Crystal & Symmetry & Method & Remark & Enthalpy of formation [eV atom⁻¹] \\
\hline
InGeI$_2$Br & Cm, no. 8 & r2SCAN+rVV10 & - & -0.7 \\
GaIn$_2$LuO$_6$ & P-6m2, no. 187 & WC & doubtful: it includes the strain energy of another functional's geometry & -2.1 \\